Calculated properties

Within LDA, Ta3Nb5 intermetallic (space group Im-3m, #229) (remark: doubtful: it includes the strain energy of another functional's geometry) is found to have a formation energy of 0.03 eV/atom.

Within DD-RSH-CAM, Zn-site Te (Te_Zn) in wurtzite zinc oxide (space group P6_3mc, #186) (12.5% Te substitution) is found to have a theoretical energy separation between the highest filled and lowest empty states of 2.678 eV.

S-site P (P_S) (site 2 of 3) in S3SeSnTa (space group P3m1, #156) (1 of 12 replaced) was studied in HSE06+D3(BJ) (remark: doubtful), where its energy of substitution equals 2.09 eV.

Within TM, the (10-10) face of Sr2RhGa6 intermetallic (space group P-3m1, #164) (d_slab = 20.8 Å) (remark: doubtful: it includes the strain energy of another functional's geometry) is found to have a surface energy γ of 0.75 J m-2.